First-principles data

We ran DFT (r2SCAN) on Li2CuScO4 (space group I-4m2) and found that its m<sub>e</sub>* in the ab plane is 0.44 m0. When SrBe2H6 (space group C2/m) is calculated with DFT (r2SCAN), the m<sub>e</sub>* at 6° from [101] is 0.38 m0, the m<sub>e</sub>* at 2° from [10−1] is 0.42 m0 and the electron effective mass along [010] is 0.64 m0. We ran DFT (r2SCAN) on Na5 O6 Tc1 (space group C2/m, No. 12) and found that its electron effective mass along [010] is 1.8 m0, its effective mass of electrons at an angle of 7° to the normal of the (100) plane is 1.8 m0 and its electron effective mass at 7° from the c axis is 3.1 m0. We ran DFT (r2SCAN) on Ba1 O8 P2 Y1 (space group C2/m, No. 12) and found that its electron effective mass along [101] is 0.69 m0, its electron effective mass along [010] is 9.8 m0 and its m<sub>e</sub>* at 12° from [10−1] is 12 m0. We ran r2SCAN+rVV10 on C4H12AgNS5 (space group Cc) and found that its electron effective mass along c is 0.76 m0, its electron effective mass along [010] is 25 m0 and its electron effective mass m* parallel to the reciprocal axis a* is 40 m0. When Ac1 Ca2 O6 Ru1 (space group Pc, No. 7) is calculated with DFT (r2SCAN), the electron effective mass along [010] is 9.6 m0, the effective mass of electrons at an angle of 5° to the crystallographic a axis is 11 m0 and the electron effective mass at 5° from the normal to the ab plane is 20 m0. When La5Gd3O12 (space group P1) is calculated with DFT (r2SCAN), the m<sub>e</sub>* at 18° from [111] is 0.73 m0, the m<sub>e</sub>* at 16° from [01−1] is 0.74 m0 and the m<sub>e</sub>* at 3° from [1−1−1] is 0.75 m0. We ran DFT (r2SCAN) on Cs4 Eu1 F12 Mg3 (space group R-3m, No. 166) and found that its m<sub>e</sub>* in the ab plane is 0.49 m0 and its electron effective mass along c is 0.44 m0. When O5 Ta2 (space group Pbam, No. 55) is calculated with DFT (r2SCAN), the electron effective mass along [010] is 0.47 m0, the electron effective mass along the a axis is 0.63 m0 and the electron effective mass along c is 5.1 m0. When N4 Pr2 W1 (space group Fddd, No. 70) is calculated with DFT (r2SCAN), the electron effective mass along the a axis is 0.24 m0, the electron effective mass along [010] is 0.44 m0 and the electron effective mass along c is 0.53 m0. We ran r2SCAN+rVV10 on S2 Sb2 Se1 (space group R-3m, No. 166) and found that its m<sub>e</sub>* in the ab plane is 0.16 m0 and its electron effective mass along c is 4.4 m0. We ran r2SCAN+rVV10 on Pd1 S3 Si1 (space group C2/m, No. 12) and found that its electron effective mass along [010] is 0.40 m0, its electron effective mass at 4° from the normal to the ab plane is 0.54 m0 and its effective mass of electrons at an angle of 4° to the crystallographic a axis is 4.4 m0. We ran r2SCAN+U+rVV10 on Br8 Cr1 Cs3 Tl3 (space group C2/m, No. 12) and found that its electron effective mass along c is 1.7 m0, its electron effective mass m* parallel to the reciprocal axis a* is 17 m0 and its electron effective mass along [010] is 25 m0. We ran r2SCAN+rVV10 on C18H12Cl3OP (space group P-1) and found that its electron effective mass at 12° from the b axis is 3.5 m0, its effective mass of electrons at an angle of 12° to the normal of the (100) plane is 12 m0 and its electron effective mass at 3° from the c axis is 18 m0. We ran r2SCAN+rVV10 on K2AsTe2 (space group Pnma) and found that its electron effective mass along [010] is 0.22 m0, its electron effective mass along the a axis is 1.1 m0 and its electron effective mass along c is 2.3 m0. When Bi2 Cl7 Rb1 (space group Cmmm, No. 65) is calculated with r2SCAN+rVV10, the electron effective mass along c is 0.10 m0, the electron effective mass along the a axis is 1.3 m0 and the electron effective mass along [010] is 1.8 m0.